Crystal & Symmetry & Theory & Volume per atom [Å3/atom] \\
\hline
tetragonal SrAg$_2$SnSi & I4mm, #107 & BLYP & 25.0 \\
rhombohedral V$_2$IrC & R3m, #160 & PET-OMat-S (machine-learned potential) & 11.6 \\
PtCu4 & I4/m & BEEF-vdW & 13.1 \\
monoclinic GdLaO$_2$ & C2/m, #12 & PBEsol & 15.3 \\
tetragonal Ti$_4$RuPd & P4/mmm, #123 & r²SCAN & 15.5 \\
Ta4CuAu2 & Cmmm & PBEsol & 16.5 \\
rhombohedral Sn$_2$Ge$_3$ & R$\bar{3}$m, #166 & PET-MAD-S 1.6 (machine-learned potential) & 27.9 \\
cubic Ta$_2$CrCo & Fm$\bar{3}$m, #225 & HSE06 & 14.6 \\